DFT-PBEsol gives LaYAgAl (P4mm) a formation energy per atom of -0.35 eV/atom. DFT-HSE06 gives Mo₄Ti₃Nb₂ (P-3m1) a V/N of 16.2 Å3/atom. DFT-r2SCAN predicts that Ni₃PtCo₂ (P3m1) (biaxially strained by -3.6% in the (0001) plane) has a net magnetic moment μ of 1.01 μB per atom. r2SCAN+rVV10 predicts that NiLaO₆Br (P312) (in the LaNiO₆I lattice) has a maximum local spin moment of 1.669 Bohr magnetons. DFT-PBEsol predicts that BaAuSeF (P4/nmm) (remark: without LO-TO splitting) has a maximum zone-center phonon frequency (no LO-TO splitting) of 254 1/cm. PET-MAD-S 1.6 (machine-learned potential) predicts that indium orthoniobate (InNbO₄) (P2/c) (biaxially strained by +2% in the (001) plane) has a strain energy of 7.756 meV atom⁻¹ and a mean in-plane stress (negative in compression) of 5.017 GPa. BLYP gives Sn3SSeTe (Imm2) a formation energy per atom of -0.43 eV/atom. DFT-r2SCAN gives MgSiB₄ (P6/mmm) (in the MgAlB₄ lattice) a D(E) averaged from about 0.2 eV below to about 0.2 eV above EF of 0.139 states/eV per atom. DFT-PBEsol gives CaSb2RuO6 (R3) (-1.5% uniaxial strain along [0001]) a V/N of 13.8 Å3/atom. rMS-RPBEl gives yttrium monobismuthide (YBi) (Pm-3m) a formation energy per atom of -0.71 eV/atom. Experimentally, YBi (NaCl type, Fm-3m) has a formation enthalpy of -44 kcal/mol. rVV10 predicts that C3H6WN2O6 (P21/m) (remark: doubtful) has a hole conductivity effective mass (directional harmonic mean) of 6.204 m0. MACE-MPA-0 (machine-learned potential) gives Fe₃HoB₂ (P6/mmm) a V/N of 11.1 Å3/atom. DFT-PBEsol predicts that RuBa₂N₂ (I4/mmm) has a GH of 25.26 GPa, a polycrystalline Young's modulus (Hill) of 66.85 GPa, an elastic stiffness constant C11 of 95.25 GPa, an elastic stiffness constant C12 of 50.11 GPa, an elastic stiffness constant C13 of 40.69 GPa and an elastic stiffness constant C33 of 114.5 GPa. HSE06+D3(BJ) predicts that C₄H₆Cl₁₀Si₄ (P-1) (pressure: 4 GPa) (remark: without LO-TO splitting) has a maximum zone-center phonon frequency (no LO-TO splitting) of 3140 1/cm. DFT-r2SCAN predicts that Ti2Rh4Ni2B (I4/mmm) has a D(E) averaged from about 0.2 eV below to about 0.2 eV above EF of 0.638 states/eV per atom. PET-OMAD-S (machine-learned potential) predicts that IrRh6Zn (P4/mmm) has a softest optical mode frequency at q = 0 (negative if unstable) of 125.8 1/cm. rev-vdW-DF2 gives ReMoTiS₆ (Cm) (+2.4% [100] uniaxial strain) a V/N of 18.0 Å3/atom. r2SCAN+D3(BJ) gives HfSn4S8Se2 (C2/m) (+1.5% biaxial strain in the (001) plane) a strain energy of 2.487 meV atom⁻¹ and a mean in-plane stress (negative in compression) of 1.130 GPa. PET-OMat-S (machine-learned potential) predicts that Hf3B2 (P4/mbm) has an elastic stiffness constant C44 of 114.4 GPa, an isotropic Poisson ratio (VRH) of 0.279, a polycrystalline P-wave velocity of 4.560 km s⁻¹, a S-wave velocity of the polycrystalline material of 2.526 km s⁻¹ and an elastic-constant Debye temperature TD of 342.6 K. DFT-r2SCAN gives Ti₅Te₈ (C2/m) a calculated density of 6.174 g cm⁻³, an avg. NN distance rNN of 2.748 Å, an a of 12.81 Å, a unit cell dimension b of 7.837 Å, a lattice constant c of 9.273 Å and a ∠(a, c) of the conventional cell of 133.3 deg. rMS-RPBEl predicts that In₂AuAg₃MgCa (R-3m) has a D(E) averaged from about 0.4 eV below to about 0.4 eV above EF of 0.305 states/eV per atom. DD-r2SCANH predicts that C4H6N4O3S2 (P-1) (at 2 GPa) has a computed VBM–CBM gap of 5.77 eV. DFT (LDA) gives Mo₂Si (P-62m) (in the Fe₂Si lattice) a D(E) averaged from about 0.2 eV below to about 0.2 eV above EF of 0.507 states/eV per atom. vdW-DF-cx predicts that ZnHgMg₂S₄ (I-42m) ([100]–[001] shear strain: +1.5%) has a hole conductivity effective mass (directional harmonic mean) of 0.458 m0. DFT-PBEsol predicts that W₃Si₅C₈ (P3m1) has a formation energy per atom of 0.18 eV/atom. vdW-DF3-opt1 gives Al₂Ca₆O (Fm-3m) (in the Ca₆In₂O lattice) a D(E) averaged from about 0.2 eV below to about 0.2 eV above EF of 1.095 states/eV per atom. DFT-r2SCAN predicts that Ge₆SSe₄Te (Cm) (pressure: 4.5 GPa) has an a of 20.10 Å, a unit cell dimension b of 3.892 Å, a lattice constant c of 7.018 Å, a calculated density of 5.836 g cm⁻³ and an avg. NN distance rNN of 2.581 Å. DFT (LDA) predicts that Cu₂NbTi₃ (P4/mmm) has a formation energy per atom of -0.02 eV/atom. B3PW91 gives Cu₂BeGeS₄ (Aem2) a median ħω of optical transitions of 7.060 eV. PBEsol+DMFT predicts that manganese monoselenide (MnSe) (P-3m1) (biaxially strained by -1% in the (0001) plane) has a computed VBM–CBM gap of 2.44 eV. Experimentally, unstrained MnSe (NaCl type, Fm-3m) has a band gap of 2.5 eV. PET-OMat-S+D3(BJ) (machine-learned potential) gives Mg₃Cd₄S₆Se (R3m) a compression modulus of 57 GPa. DFT-r2SCAN predicts that HgAg₂SiSSe₃ (Cm) has an onset of the high-absorption region (α ≥ 10/μm) of 1.989 eV, an optical reflectivity at a wavelength of 589 nm of 28.18 %, a real refractive index (589 nm) of 3.150, an extinction coefficient at 589 nm of 0.567, a real refractive index (193 nm) of 2.068 and an extinction coefficient at 193 nm of 1.454.